Calculated properties

Compound, Space group, Functional, Normalized first moment of the occupied Sn 5s projected density of states about EF [eV], Occupation n_5p per Sn atom, Occupation n_4p per Se atom, Normalized first moment of the occupied Se 4p projected density of states about EF [eV]
La2CuSnSe5, "Cmc2_1, no. 36", r2SCAN+rVV10, -6.34, 1.8, 4.6, -3.07